Q: What does DFT-r2SCAN give for a β-molybdic anhydride(010) slab in P21/c (O-terminated, with half a layer of O and Mo beneath)?
A: The tensile surface stress averaged over directions is 1.2 N/m.

Task: estimate the DFT-r2SCAN result for the (111) surface of Heusler Ni2ZrGa in Fm-3m (ending in half a plane of Ga over Ni).
Answer: tensile surface stress averaged over directions 1.4 N/m

Q: What does DFT-r2SCAN give for an α-tin difluoride(10-1) slab (F-terminated, with Sn beneath)?
A: The tensile surface stress averaged over directions is -0.1 N/m.

Task: estimate the DFT-r2SCAN result for a Ga1 In2 Pd1 Pt2 Zr3(010) slab in Amm2 (terminated by half a layer of ZrPdGa, with In beneath).
Answer: tensile surface stress averaged over directions 1.5 N/m